Simulation summary

first intermediate in the aqueous cleavage of the Si-Si bond of Si(OH)3-SiH3 (a cluster model of silicon) by NH3, 3 further explicit waters, etchant at 1 mol/L, associative path; at this point: adduct
functional: ωB97M-V/SMD//B3LYP-D4
bond order (Wiberg) of the Si–Si linkage to the departing fragment: 0.86
IAO atomic charge at the Si centre: 1.51 e
intrinsic atomic orbital (IAO) charge of the departing silicon: 0.25 e
Si-N WBO (newly formed bond): 0.38